Calculated properties

Formula; Space group; Case; Functional; Remark; Result
orthorhombic indium(II) sulfide; -; -; Boltzmann equation in r²SCAN+rVV10; -; "share of the lattice thermal conductivity that is tunnelling between modes at 300 K by the Boltzmann equation in r2SCAN 2.00 %; ratio of the best direction's lattice thermal conductivity to the worst's at 300 K by the Boltzmann equation in r2SCAN 2.35; lattice thermal conductivity in its worst direction at 300 K by the Boltzmann equation in r2SCAN 3.38 W/(m K); mean width of the phonons, as a share of their frequency, at 300 K by the Boltzmann equation in r2SCAN 1.90 %; mean lattice thermal conductivity at 300 K by the Boltzmann equation in r2SCAN 5.66 W/(m K)"
tetragonal CuIn3P2S2 (0 0 1); P-4m2; -; r²SCAN; -; surface energy 0.28 J/m2
orthorhombic Y2BeO4; Pnma; -; AMSET without the carriers' screening of phonons (r²SCAN's bands fitted to HSE06's, with spin-orbit coupling); -; "mobility of electrons at 900 K by AMSET 5 cm²/(V s); peak power factor with electrons at 900 K by AMSET 1.6 μW/(cm K²); Seebeck coefficient with 10¹⁹ electrons per cm³ at 900 K by AMSET -331 μV/K; peak figure of merit with electrons at 900 K for an assumed lattice 0.13; mobility of electrons at 900 K by AMSET along the second-best axis 4 cm²/(V s); rate at which polar phonons scatter electrons in the pure crystal at 900 K 585.4 per ps"
LaMnFeSi2; P4/nmm; double counting: fixed, bands: r2scan, kelvin: 600, wavelength: 5000; r²SCAN+DMFT at 600 K with a fixed double counting, paramagnetic, from the conductivity under 0.5 eV; -; plasma energy of the conductivity under 0.5 eV by DMFT 3.20 eV
HoCoGe; Pnma; -; r²SCAN; -; formation energy -0.66 eV/atom
spinel nickel orthogermanate; -; -; Boltzmann equation in r²SCAN+U; without scattering by spins; "ratio of the best direction's lattice thermal conductivity to the worst's at 600 K by the Boltzmann equation in r2SCAN+U 1.00; lattice thermal conductivity in its worst direction at 600 K by the Boltzmann equation in r2SCAN+U 16.27 W/(m K); mean lattice thermal conductivity in r2SCAN+U at 600 K 16.27 W/(m K)"
orthorhombic CdZn4Se4S; Imm2; -; r²SCAN+rVV10; -; formation energy -0.82 eV/atom
trigonal HfGe2O6; P-31m; -; HSE; -; calculated band gap 5.87 eV
orthorhombic barium yttrium oxide; Pnma; -; an optimally tuned hybrid (PBE-based); -; "tuned share of exact exchange at short range 26.3 %; spread of the Wannier function that it's tuned on 1.52 Å²"
orthorhombic nickel(II) selenate; Cmcm; -; Boltzmann equation in r²SCAN+U; -; "share of the lattice thermal conductivity that is tunnelling between modes at 300 K by the Boltzmann equation in r2SCAN+U 2.00 %; mean width of the phonons, as a share of their frequency, at 300 K by the Boltzmann equation in r2SCAN+U 1.60 %"
Sc5SbTe5; C2/m; -; Eliashberg theory (on r²SCAN's linear response, with PBEsol's spin-orbit correction); -; "Sommerfeld coefficient γ in r2SCAN, with any correction for spin-orbit coupling 13.21 mJ/(mol K²); superconducting temperature by anisotropic Eliashberg theory in r2SCAN, with any correction for spin-orbit coupling 0.0 K; electron-phonon coupling λ in r2SCAN, with any correction for spin-orbit coupling 0.23; superconducting temperature by isotropic Eliashberg theory in r2SCAN, with any correction for spin-orbit coupling 0.0 K; product of λ and the phonons' mean square energy 86.3 meV²; logarithmic mean energy of the phonons that couple in r2SCAN, with any correction for spin-orbit coupling 16.1 meV"
tetragonal Mo2CrB2; P4/mbm; -; r²SCAN; -; "shear modulus 199 GPa; Young's modulus 482 GPa"